First-principles data

fluorine-covered rutile TiO2(110) slab with 5.2 atop and 5.2 bridge-site F atoms per nm², etch step *TiF2 + HF(g) → *TiF2-F + H (on 1 O) (HF splitting its H-F bond), at a site where one Ti atom starts bonded to O at 1.86, O at 1.90, O at 1.90, O at 2.02, F at 1.97, F at 1.97 Å, 1.15 nm² cell by r²SCAN+rVV10 (remark: not checked against measurements; sensitive to the slab's thickness; the surface is metastable, as it has a lower form) => reactant adsorption energy before reaction (negative means binding) -0.30 eV, reaction energy relative to the separated reactants 0.43 eV
conversion of the adsorbed aluminum complex Al(acac)(CH3)2 to Al(CH3)2* and acac* on IrAl(110) terminated by a plane of aluminum and iridium atoms, acac: acetylacetonate by harmonic transition-state theory on rev-vdW-DF2 (remark: this method missed its lab check on barriers; a bond is so stretched that an adsorbate may be little more than its pieces; the saddle has no imaginary mode on a rigid slab; the barrier may be far too high, as the path may not begin at the reactant's lowest pose; DFT didn't follow the whole path) => lg(k_fwd/s⁻¹) at 200 °C 1.2, lg(k_fwd/s⁻¹) at 300 °C 3.6, lg(k_fwd/s⁻¹) at 400 °C 5.2
entrance-channel complex of the gas-phase MoOF4 + SiCl(OSiH3)3 → MoOClF3 + SiF(OSiH3)3 reaction, singlet; second reactant: a molecular model of a chloride; surface modeled: silica by ωB97M-V//ωB97X-D3(BJ) (remark: not checked against measurements) => enthalpy at 298 K with respect to the infinitely separated reactants -54.1 kJ mol⁻¹
borosilicate glass (4 B : 15 Si) with a single Zn interstitial, charge 0, mean over cells by r2SCAN (remark: the glass is a bond-switching model) => atoms-in-molecules charge of Zn in the pre-migration state 0.08 e, net magnetic moment (spin) before the hop 0 μB, Zn nearest-neighbor distance before migration 3.54 Å, strain energy of the amorphous host at the initial state of the hop 0.00 eV
neutral P atom interacting with a second neutral P atom in vacuum, lowest electronic state found, head-on collision, by centre-of-mass energy by scalar-relativistic ωB97M-V (remark: not checked against measurements) => classical turning point at 1 eV 1.472 Å, classical turning point at 3 eV 1.430 Å, classical turning point at 10 eV 1.324 Å, classical turning point at 30 eV 1.154 Å, classical turning point at 100 eV 0.877 Å, classical turning point at 300 eV 0.626 Å
beta-silicon carbide, oxygen substitutional on carbon adjacent to antisite carbon on the silicon sublattice (O_C–C_Si), in its lowest form at each charge by HSE06 (remark: not checked against measurements) => relaxation volume for q = +2, EF at the VBM -8.8 Å³, Ω_rel for q = +2 with EF at the conduction-band minimum -9.7 Å³, dΔE_f/dε for (001) in-plane biaxial strain (positive in tension), q = +2, εF = 0 at the VBM 170 meV/%, rate of change of the formation energy with uniaxial-stress tensile strain along [110], q = +2, Fermi energy at the valence band edge, lowest value over orientations 9 meV/%, max ∂E_form/∂ε for [110] uniaxial stress, tension positive, maximum taken over orientations, charge state q = +2, εF = VBM 170 meV/%
an adatom of Sb on free-standing monolayer InSe by r²SCAN+rVV10 (remark: not checked against measurements) => binding energy of the free neutral atom to the sheet (positive if bound) 0.24 eV
HfZrO4 [Pc], N on O's site next to a vacancy of O, an ordered alloy, in its lowest form at each charge by HSE06 (remark: not checked against measurements) => relaxation volume for q = -1, EF at the VBM 0.5 Å³, Ω_rel for q = -1 with EF at the conduction-band minimum -1.2 Å³, dΔE_f/dε for (001) in-plane biaxial strain (positive in tension), q = -1, εF = 0 at the VBM -31 meV/%, strain derivative of the defect formation energy under uniaxial tension along [100], charge state -1, Fermi level at the VBM 22 meV/%
the aqueous cleavage of the Si-Si bond of Si(SiH3)(OH)2-SiH3 (a cluster model of silicon) by F⁻, 3 further explicit waters, etchant at 1 mol/L, associative path by DLPNO-CCSD(T)/CBS//B3LYP-D4 plus ωB97M-V/SMD solvation (remark: this method missed its lab check) => effective activation Gibbs energy at 25 °C (maximum rise above the lowest preceding minimum, reactants included) 50.5 kJ mol⁻¹, per-bond log10 TST rate (rate in s⁻¹) for 1 M etchant at T = 25 °C 3.9
fluorine–zinc neutral-atom pair in isolation, lowest electronic state found, relative to the separate atoms by scalar-relativistic r²SCAN (remark: not checked against measurements) => V(r = 0.45 Å) 718.5 eV, V(r = 0.5 Å) 517.8 eV, V(r = 0.6 Å) 287.0 eV, V(r = 0.7 Å) 169.7 eV, V(r = 0.8 Å) 103.2 eV, V(r = 0.9 Å) 61.32 eV
dissociative electron attachment to gas-phase CClI3 yielding CClI2⁻ + I by ωB97M-V//ωB97X-D3(BJ) (remark: not checked against measurements) => 0 K thermochemical threshold energy -0.73 eV
gaseous GeCp(OH), name: (cyclopentadienyl)(hydroxo)germanium by binary-encounter-Bethe (BEB) theory on Hartree-Fock orbitals with an ωB97M-V threshold (remark: not checked against measurements) => peak total electron-impact ionisation cross-section 16.0 Å², electron energy at the ionization cross section maximum 72 eV
a single Mo adatom on Ru(0001) with W in a quarter of its top layer by RPBE (remark: the same calculation in r2SCAN+rVV10 missed its lab check on metal adatoms; the added element's arrangement is assumed) => Ead, free-atom reference (negative for exothermic adsorption) -4.931 eV
niobium trisulfide-HP [P21/m], r2SCAN structure, axes b < a < c by r²SCAN + SOC (remark: without dispersion, so weakly bound layers or chains may lie too far apart) => ρ0λ from the directionally averaged conductivity in the constant-mean-free-path approximation 66.9 ×10⁻¹⁶ Ω m²
W/Au(111) (single adatom, B step, triangular microfacet) by RPBE (remark: the same calculation in r2SCAN+rVV10 missed its lab check on barriers; it may sink or react before it hops) => activation energy for adatom hopping on the upper terrace 0.112 eV
a-InGaZnO (In:Ga:Zn = 1:3:6), O atom (of a hydroxyl; neighbours Ga at 1.93 Å (which has 5 O), Zn at 1.93 Å (4 O); H at 0.966 Å; 0.97 Å from the defect) at interstitial H (charge -1; as a hydroxyl; nearest metals Zn at 2.4 Å, Ga at 2.4 Å, Zn at 2.6 Å, Ga at 2.9 Å and Zn at 3.2 Å) by HSE06 ΔSCF on r²SCAN geometries (remark: a learned potential made the glass; it may ionize in a larger cell; metals trap two of the electrons, and in HSE06 such forms are almost never as stable as charge +1; without the cell's charged background, about 0.2 eV higher per unit of positive charge) => O 1s core-level shift (CLS) from the mean O binding energy in the pristine film 1.24 eV